{"formula": "SrAuSi", "sg": "No. 187", "case": "Ga incorporated on the Si sublattice (Ga_Si), 1 in 8", "xc": "MACE-MPA-0 (machine-learned potential)", "substitutional energy [eV]": -0.05}
{"formula": "Rb3K3Cd6As5P", "sg": "No. 157", "xc": "hybrid DFT (HSE06)", "formation energy from the elements [eV/atom]": -0.46}